Computed values

trigonal In₆PAs₄Sb (#156) by PET-OMat-S (machine-learned potential) -> formation energy from the elements -0.2 eV/atom
cubic Nb₃Rh (#223), -2% biaxial strain parallel to (111) by MS1 -> average DOS within approximately ±0.2 eV of the Fermi level 0.700 states/eV per atom, strain energy 13.35 meV per atom, mean in-plane stress σ_∥ (positive = tensile) -6.228 GPa
trigonal BaCaMg₂In₂ (#164) by PET-OMat-S (machine-learned potential) -> elastic constant C44 12.74 GPa, ν_H 0.245, longitudinal wave velocity of the polycrystalline aggregate 3.551 km s⁻¹, v_t (polycrystal) 2.063 km s⁻¹, Debye characteristic temperature from elastic data 215.0 K
orthorhombic Ga₂Al₂In₃P₇ (#44) by r²SCAN -> harmonic average of the effective mass of holes over crystal directions 0.258 m₀, highest Γ-point phonon frequency of the simulation cell 434.4 cm^-1, E_mix (ref. Ga₂Al₅P₇ and Ga₂In₅P₇, both Imm2) 1.939 meV per atom
tetragonal ordered PbSe₀.₅Te₀.₅ (#122) by PET-OMat-S (machine-learned potential) -> formation energy from the elements -0.3 eV/atom
monoclinic GeTiO₄ (#9), under biaxial strain of +2% in the (100) plane, other dimensions fixed by HSE12 -> calculated E_g 6.8 eV
MgZn2STeSe (C2) by r²SCAN -> static dielectric constant ε_0 9
trigonal HgMg₃Se₃Te (#156) by SOGGA -> atomic volume 28 Å³ per atom
tetragonal NbRh (#123) by HSE06 -> calculated E_g 0.0 eV [experiment: band gap = 0 eV (L1_0, a metal, no gap)]
orthorhombic MgZn₃S₃Te (#38) by PBEsol -> Debye characteristic temperature from elastic data 295.5 K
trigonal Sr₂MgSe₃ (#164) by PET-OMat-S (machine-learned potential) -> softest optical mode frequency at q = 0 (negative if unstable) 70.87 cm^-1, lattice thermal conductivity (κ_xx + κ_yy + κ_zz)/3 at 300 K 2.394 W m-1 K-1, phonon thermal conductivity κ_ph in the plane normal to c at 300 K 2.153 W m-1 K-1, c-axis κ_lat at 300 K 2.878 W m-1 K-1, directionally averaged lattice thermal conductivity at 300 K without isotope scattering 2.427 W m-1 K-1
Hf2MnRh (P4/mmm), -1.6% uniaxial strain along [110] by HSE06 -> calculated E_g 0.0 eV